According to WC, the (100) surface of CoFe in Cmmm (8.3 Å thin film) has a DOS within ~0.2 eV of E_F of 1.044 states/eV per atom, a degree of spin polarisation around E_F of -72.36 % and a largest single-site spin moment (m_max) of 2.784 Bohr magnetons. At the r2SCAN level, the (101) surface of CuAl2-type Ta2Ni (5.8 Å thin film) shows a DOS within ~0.2 eV of E_F of 1.084 states/eV per atom. At the PBE level, the (110) surface of Zr2CN in P4/mmm (4.7 Å film) shows a DOS within ~0.2 eV of E_F of 0.351 states/eV per atom. At the PBEsol level, the (010) surface of InPb in C2/m (10.3 Å thin film) shows a DOS within ~0.2 eV of E_F of 0.515 states/eV per atom.